Computed values

Crystal & Symmetry & Case & Theory & Isotropic ¹³C hyperfine coupling constant [MHz] & Dipolar ¹³C hyperfine coupling constant T (A∥ = a$_{iso}$ + 2T) [MHz] & Integrated spin magnetization in the atom's Voronoi volume [electrons] \\
\hline
4H-SiC & P63mc & S on C's site next to vanadium (V, which isn't a vacancy) on Si's site, 4H polytype, charge 0, spin 3/2, on the quasi-cubic site of C and the quasi-cubic site of Si, about Cs symmetry, nucleus: C with 3 Si at 1.81 to 1.83 Å and 1 V at 2.02 Å, 2.02 Å from the atom with the most spin & PBEsol on HSE06 geometries & -3.93 & -1.09 & 0.042 \\